pseudomorphic Al film on Au(111) by r2SCAN+rVV10 (remark: this method missed its lab check on wetting) => energy per atom to add ML 1, referenced to strain-free bulk metal (negative if wetting) -0.29 eV, per-atom energy of added monolayer 2 with the unstrained bulk metal as zero -0.09 eV, per-atom energy of added monolayer 3 with the unstrained bulk metal as zero 0.05 eV, change in surface energy on adding the first monolayer, relative to the bulk metal -0.65 J/m², monolayer binding energy per adatom, relative to atoms in vacuum, for the first ML (> 0 if bound) 4.03 eV, energy per atom to bury the first monolayer beneath the top substrate layer -0.26 eV
amorphous In-Ga-Zn-O (In:Ga:Zn = 10:1:1), O atom (bonded to 4 In at 2.14 to 2.24 Å), sample 2, generated by quenching, no defect introduced by r2SCAN with semicore states (remark: such values missed their lab check; a learned potential made the glass) => ¹⁷O quadrupolar coupling constant C_Q -2.53 MHz
pentatitanium trisilicide in P6_3/mcm, #193, dissolved Co, element-rich limits at μi = μi(pure element) or where a vacancy formation energy reaches zero, other compounds neglected by optB86b-vdW on r2SCAN geometries (remark: the same calculation in r2SCAN missed its lab check) => Ti-rich equilibrium activation enthalpy of diffusion via V_Ti, with its most stable site as the zero of energy 6.30 eV, Si-rich equilibrium activation enthalpy of diffusion via V_Ti, with its most stable site as the zero of energy 4.05 eV
clean GaAs(001) with the c(4×4)β reconstruction, reaction SiH4(g) → SiH3* + H* (dissociative adsorption) at the two atoms of one dimer (bare As and bare As), the block's central dimer, A_cell = 1.28 nm² by r2SCAN+rVV10 (remark: this method missed its lab check on barriers) => barrier height referenced to the adsorbed state 1.63 eV, TS energy vs. separated reactants 1.38 eV, overall kinetic barrier (largest cumulative energy climb between any state and a later one) 1.63 eV
sinoite (disilicon dinitride oxide), manganese at the silicon position, lowest-energy structure taken separately for each charge by r2SCAN meta-GGA (remark: not checked against measurements) => (−1/−2) level relative to the valence band maximum 3.45 eV, pressure coefficient of the (-1/-2) transition level relative to the valence band maximum 41 meV/GPa, d[EC − ε(-1/-2)]/dP 26 meV/GPa
gas-phase dissociative electron attachment e⁻ + HMe-amd → CH3NHC(CH3)NCH2 + H⁻, parent molecule: N,N'-dimethylacetamidine by r2SCAN-D4//ωB97X-D3(BJ) (remark: not checked against measurements) => thermodynamic energy threshold E_thr at 0 K 2.73 eV
gaseous AlH2(NH3), name: amminedihydridoaluminium by r2SCAN-D4//ωB97X-D3(BJ) (remark: not checked against measurements) => vertical ionisation energy (VIE) 6.56 eV, ionization energy (adiabatic) 5.69 eV, AEA (anion consists of loosely bound fragments) 0.16 eV, vertical photodetachment energy of the anion (loosely associated fragments) 1.36 eV
CoSi in P213, free-standing 1.08 nm diameter [100] nanowire, 38 atoms per repeat, as Co19Si19 by RPBE on rescaled r2SCAN geometries (remark: not checked against measurements) => energy per atom relative to the bulk crystal at 0 K 0.495 eV per atom, energy relative to bulk, normalised to the nominal surface area (T = 0 K) 1.96 J/m²
amorphous In-Ga-Zn-O (In:Ga:Zn = 2:1:1), Ga atom (neighbours O at 1.82, 1.88 and 1.88 Å; H at 1.64 Å; nearest metal Zn at 3.06 Å; 1.64 Å from the defect) at an O vacancy holding one H (charge +1; as H on metal; the missing O was bonded to 1 In, 1 Ga and 1 Zn; nearest metals Ga at 1.7 Å, Zn at 2.1 Å, In at 2.1 Å, In at 3.6 Å and In at 3.8 Å) by LAK on r2SCAN geometries (remark: such values missed their lab check; a learned potential made the glass) => NQCC C_Q for Ga-71 -12.5 MHz, quadrupolar asymmetry 0.44
ferroelectric LiTaO3 in R3c, Ge on Ta's site, with the pure elements as reservoirs by r2SCAN with HSE06 band edges (remark: not checked against measurements) => defect formation enthalpy with the Fermi energy at midgap 5.83 eV, most stable charge state with the Fermi level at midgap -1 e
the gas-phase ligand exchange HfI4 + Al(CH3)3 → Hf(CH3)I3 + Al(CH3)2I by ωB97M-V//ωB97X-D3(BJ) (remark: not checked against measurements; a lower saddle may exist; one step's saddle wasn't found in DFT) => enthalpy of the singlet transition state for step 2 of 2 relative to the separated reactants at 298 K -3.2 kJ/mol
amorphous Al2O3 with 7.2 OH per nm², benzaldehyde adsorbed, 1.11 nm² cell by optB88-vdW//r2SCAN+rVV10 (remark: not checked against measurements; one patch of a glass that a learned potential made; the slab has a lower form) => molecular E_ads, negative for exothermic adsorption -1.30 eV